Calculated properties

Crystal, Symmetry, Method, Remark, Formation energy [eV/atom]
monoclinic Cd2ZnIr3Sr6, Cm, GGA-PBEsol, -, -0.16
tetragonal AgLuSr2F8, I4/mmm, GGA-PBEsol, -, -3.45
orthorhombic Ni2Sc2Si, Immm, rev-vdW-DF2, doubtful: it includes the strain energy of another functional's geometry, -0.73
cubic InHgCl, F-43m, vdW-DF2, -, -0.70
rhombohedral SnCd4SSe4, R3m, BEEF-vdW, -, -0.50
orthorhombic Lu2MgO4, Imma, GGA-PBEsol, -, -3.25
tetragonal Pt2Ti3Si, P4/mmm, r²SCAN, -, -0.84
SiGe3, Imm2, PET-MAD-S 1.6 (machine-learned potential), -, 0.02